First-principles data

amorphous InGaZnO4, O vacancy (charge +1; the missing O was bonded to 1 In and 3 Zn; nearest metals Zn at 2.0 Å, In at 2.1 Å, Zn at 2.2 Å, Zn at 2.5 Å and Zn at 3.4 Å) by r²SCAN (remark: not checked against measurements; a learned potential made the glass; it may ionize in a larger cell; this form is never the stable one in HSE06) -> In, Ga and H hyperfine-induced ESR width (SD of the full spectrum about its centre) 287.5 mT, root-mean-square width of the entire electron spin resonance spectrum arising from indium, gallium and hydrogen hyperfine interactions (neglecting the nucleus that broadens it most) 26.2 mT, spin participation ratio (as a fraction of a cell of about 170 atoms) 0.066